DFT results

When Mn3Ir4Ga (Pmmm) is calculated with DFT-PBEsol (remark: doubtful), the lowest optical-branch frequency at the BZ center (negative for an imaginary mode) is 89.55 cm-1.

We ran MACE-MPA-0+D3(BJ) (machine-learned potential) on InSiS3 (P-31m) and found that its lowest optical-branch frequency at the BZ center (negative for an imaginary mode) is 47.51 cm-1.

When NiAgCu6 (P2/m) is calculated with SevenNet-0 (machine-learned potential), the lowest optical-branch frequency at the BZ center (negative for an imaginary mode) is 51.05 cm-1.

When ZrAgSb (Pnma) is calculated with PET-OMat-S (machine-learned potential), the lowest optical-branch frequency at the BZ center (negative for an imaginary mode) is 42.17 cm-1.

When Hf2ZrSiS8 (P-42m) is calculated with DFT-PBEsol, the lowest optical-branch frequency at the BZ center (negative for an imaginary mode) is 47.88 cm-1, the reflectance R at λ = 589 nm is 38.69 %, the refractive index n (λ = 589 nm) is 4.196, the optical constant k at λ = 589 nm is 0.614, the refractive index n (λ = 193 nm) is 1.712 and the optical constant k at λ = 193 nm is 2.222.

We ran DFT-PBEsol on fluorite AmO2 (+0.75% (001) biaxial strain) and found that its lowest optical-branch frequency at the BZ center (negative for an imaginary mode) is 328.9 cm-1.

When CoRuNiSi6 (P3m1) is calculated with MACE-MPA-0 (machine-learned potential), the lowest optical-branch frequency at the BZ center (negative for an imaginary mode) is 71.75 cm-1.

When Sn2TeO5 (P-421c) is calculated with DFT-PBEsol, the lowest optical-branch frequency at the BZ center (negative for an imaginary mode) is 29.22 cm-1.

We ran DFT-r2SCAN on LuAuPd4 (F-43m) and found that its lowest optical-branch frequency at the BZ center (negative for an imaginary mode) is 44.57 cm-1.

When Ga2Al2NSb3 (P3m1) is calculated with PET-OMat-S (machine-learned potential), the lowest optical-branch frequency at the BZ center (negative for an imaginary mode) is -148.4 cm-1.

When C8H12N4 (P-1) (at 2 GPa) is calculated with r2SCAN+D3(BJ), the lowest optical-branch frequency at the BZ center (negative for an imaginary mode) is 93.39 cm-1.

When Ni8Sn3 (C2/m) is calculated with DFT-PBEsol, the lowest optical-branch frequency at the BZ center (negative for an imaginary mode) is 73.01 cm-1.

We ran PET-OMAD-S (machine-learned potential) on Sn2Zn2SeTe3 (I4/mmm) and found that its lowest optical-branch frequency at the BZ center (negative for an imaginary mode) is -60.78 cm-1.

We ran PET-OMat-S (machine-learned potential) on Ba3LaCu4 (P4/mmm) and found that its lowest optical-branch frequency at the BZ center (negative for an imaginary mode) is 21.80 cm-1.

We ran PET-OMat-S (machine-learned potential) on ScTiFe2 (P4/mmm) and found that its lowest optical-branch frequency at the BZ center (negative for an imaginary mode) is 133.8 cm-1.

We ran SevenNet-0 (machine-learned potential) on IrCu15 (P-6m2) and found that its lowest optical-branch frequency at the BZ center (negative for an imaginary mode) is 65.54 cm-1.

We ran MACE-MPA-0 (machine-learned potential) on SrCaLa2Ag2Se6 (Pm) and found that its lowest optical-branch frequency at the BZ center (negative for an imaginary mode) is 43.67 cm-1.

We ran PET-OMat-S (machine-learned potential) on CdScPdNi (F-43m) and found that its lowest optical-branch frequency at the BZ center (negative for an imaginary mode) is 103.1 cm-1.

We ran DFT-PBEsol on Ni2Cu2Zn (R-3m) and found that its lowest optical-branch frequency at the BZ center (negative for an imaginary mode) is 73.42 cm-1.

When Mo4Co3Pt3 (P3m1) is calculated with EAM (force field), the lowest optical-branch frequency at the BZ center (negative for an imaginary mode) is 20.72 cm-1.

When ScAgSe2 (P3m1) is calculated with MACE-MPA-0 (machine-learned potential), the lowest optical-branch frequency at the BZ center (negative for an imaginary mode) is 49.93 cm-1.

When AgHgPS4 (I-4) is calculated with PET-MAD-S 1.6+D3(BJ) (machine-learned potential), the lowest optical-branch frequency at the BZ center (negative for an imaginary mode) is 32.98 cm-1.

When HfPd2In (P4/mmm) ([100] axis strained uniaxially by -1.5%) is calculated with DFT-PBEsol, the lowest optical-branch frequency at the BZ center (negative for an imaginary mode) is 87.19 cm-1.

We ran DFT-PBEsol on HfZrIr2Co2Cd2 (P-4m2) and found that its lowest optical-branch frequency at the BZ center (negative for an imaginary mode) is 60.48 cm-1.

When C8H10 (Pbca) is calculated with r2SCAN+D3(BJ), the lowest optical-branch frequency at the BZ center (negative for an imaginary mode) is 15.24 cm-1.

We ran SevenNet-0 (machine-learned potential) on MgTiFe4 (F-43m) and found that its lowest optical-branch frequency at the BZ center (negative for an imaginary mode) is 131.3 cm-1.

We ran MACE-MPA-0 (machine-learned potential) on V5Ru2Fe (I4/mmm) and found that its lowest optical-branch frequency at the BZ center (negative for an imaginary mode) is 146.0 cm-1.

When ScZrBi (P4/nmm) is calculated with DFT-PBEsol, the lowest optical-branch frequency at the BZ center (negative for an imaginary mode) is 63.65 cm-1.

When CoAgBi6 (R-3) is calculated with DFT-r2SCAN, the lowest optical-branch frequency at the BZ center (negative for an imaginary mode) is 31.37 cm-1.

When KNaCdSnS4 (I-4) is calculated with PET-OMat-S (machine-learned potential), the lowest optical-branch frequency at the BZ center (negative for an imaginary mode) is 65.29 cm-1.

We ran PET-OMat-S (machine-learned potential) on Mg4PdZn2 (R-3m) and found that its lowest optical-branch frequency at the BZ center (negative for an imaginary mode) is 75.22 cm-1.

We ran DFT-PBEsol on CsNa2P (Fm-3m) and found that its lowest optical-branch frequency at the BZ center (negative for an imaginary mode) is 81.85 cm-1.